When the gas-phase ligand exchange Pt(acac)2 + BCl3 → Pt(acac)Cl + BCl2OC(CH3)(CHC(CH3)(O)) (acac: acetylacetonate) is calculated with transition-state theory with Eckart tunneling on PW6B95-D3(BJ)//ωB97X-D3(BJ) (remark: not checked against measurements; the pair may be trapped as a complex), the common logarithm of the high-pressure limiting rate coefficient in cm³ molecule⁻¹ s⁻¹ at 100 °C is -19.7, the common logarithm of the high-pressure limiting rate coefficient in cm³ molecule⁻¹ s⁻¹ at 200 °C is -18.7, the common logarithm of the high-pressure limiting rate coefficient in cm³ molecule⁻¹ s⁻¹ at 300 °C is -18.0 and the common logarithm of the high-pressure limiting rate coefficient in cm³ molecule⁻¹ s⁻¹ at 400 °C is -17.5.